Simulation summary

[r2SCAN+U] monoclinic LiV2(PO4)3: spin splitting between the valence band edges = 0.96 eV, spin splitting between the conduction band edges = 0.85 eV
[r2SCAN+rVV10] K4YNp3S8 (#166): spin splitting between the valence band edges = 2.21 eV, spin splitting between the conduction band edges = 0.38 eV
[r2SCAN+rVV10] K2Pa2Te5 (#64): spin splitting between the valence band edges = 0.50 eV, spin splitting between the conduction band edges = 0.39 eV
[r2SCAN+rVV10] Ag(PF6)2 (#2): spin splitting between the valence band edges = 0.14 eV, spin splitting between the conduction band edges = 5.29 eV
[DFT-r2SCAN] NaSrAmWO6 (#8): spin splitting between the valence band edges = 1.57 eV, spin splitting between the conduction band edges = 1.62 eV
[r2SCAN+U] KCr(CO3)(PO4) (#4): spin splitting between the valence band edges = 0.47 eV, spin splitting between the conduction band edges = 1.74 eV
[r2SCAN+U] Al19CrO30 (P1): spin splitting between the valence band edges = 1.05 eV, spin splitting between the conduction band edges = 0.47 eV
[r2SCAN+U] Li2UBr6 (#12): spin splitting between the valence band edges = 0.54 eV, spin splitting between the conduction band edges = 1.01 eV
[r2SCAN+U] Rb3PuO4(OH)2·H2O (#14): spin splitting between the valence band edges = 0.25 eV, spin splitting between the conduction band edges = 0.09 eV
[DFT-r2SCAN] K2In2RuO6 (#12): spin splitting between the valence band edges = 0.69 eV, spin splitting between the conduction band edges = 1.51 eV
[r2SCAN+U] Cs2LiCeBr6 (#225): spin splitting between the valence band edges = 1.33 eV, spin splitting between the conduction band edges = 0.89 eV
[r2SCAN+rVV10] Cs2AcUS4 (P2/m): spin splitting between the valence band edges = 2.67 eV, spin splitting between the conduction band edges = 0.20 eV
[r2SCAN+U] AgMo3O6(PO4)2 (#11): spin splitting between the valence band edges = 0.51 eV, spin splitting between the conduction band edges = 0.13 eV
[r2SCAN+rVV10] C10H12CdCl2CuN4O7 (#2): spin splitting between the valence band edges = 0.17 eV, spin splitting between the conduction band edges = 0.24 eV
[r2SCAN+U] TlSrUBr6 (P-31c): spin splitting between the valence band edges = 1.85 eV, spin splitting between the conduction band edges = 0.35 eV
[r2SCAN+U+rVV10] KCuMnCl6 (#5): spin splitting between the valence band edges = 0.22 eV, spin splitting between the conduction band edges = 0.41 eV
[r2SCAN+U] Mg(VO)4(PO4)4 (P1): spin splitting between the valence band edges = 1.61 eV, spin splitting between the conduction band edges = 0.01 eV
[r2SCAN+U] Cs2Zn3NpF12 (#166): spin splitting between the valence band edges = 0.00 eV, spin splitting between the conduction band edges = 0.26 eV
[DFT-r2SCAN] Fr3AmF8 (I4/mmm): spin splitting between the valence band edges = 0.72 eV, spin splitting between the conduction band edges = 1.42 eV
[r2SCAN+U+rVV10] SrCa2MnCl8 (#10): spin splitting between the valence band edges = 0.63 eV, spin splitting between the conduction band edges = 0.12 eV
[r2SCAN+U] MgVO(PO4) (P-1): spin splitting between the valence band edges = 2.54 eV, spin splitting between the conduction band edges = 1.31 eV
[r2SCAN+U] Cs2MnO4 (#62): spin splitting between the valence band edges = 1.59 eV, spin splitting between the conduction band edges = 0.89 eV
[r2SCAN+rVV10] USn2F8 (#12): spin splitting between the valence band edges = 1.81 eV, spin splitting between the conduction band edges = 0.95 eV
[r2SCAN+U] TlMgNpBr6 (#163): spin splitting between the valence band edges = 0.87 eV, spin splitting between the conduction band edges = 0.75 eV
[DFT-r2SCAN] Ca3CePu2N6 (C2/m): spin splitting between the valence band edges = 1.17 eV, spin splitting between the conduction band edges = 0.33 eV
[DFT-r2SCAN] K3AmF8 (#139): spin splitting between the valence band edges = 0.63 eV, spin splitting between the conduction band edges = 1.39 eV
[r2SCAN+U+rVV10] TlMoCl6 (#166): spin splitting between the valence band edges = 0.44 eV, spin splitting between the conduction band edges = 0.76 eV
[r2SCAN+U] Na2V3O5(PO4)2 (Pccn): spin splitting between the valence band edges = 1.56 eV, spin splitting between the conduction band edges = 0.28 eV
[DFT-r2SCAN] RbEu(SeO4)2 (#12): spin splitting between the valence band edges = 0.36 eV, spin splitting between the conduction band edges = 3.84 eV
[r2SCAN+rVV10] Eu(H2PO4)2 (#1): spin splitting between the valence band edges = 5.48 eV, spin splitting between the conduction band edges = 0.14 eV
[r2SCAN+U] CaMo2O4 (#8): spin splitting between the valence band edges = 0.19 eV, spin splitting between the conduction band edges = 0.33 eV
[r2SCAN+rVV10] C18H14Cl2CoN4 (#7): spin splitting between the valence band edges = 0.76 eV, spin splitting between the conduction band edges = 1.01 eV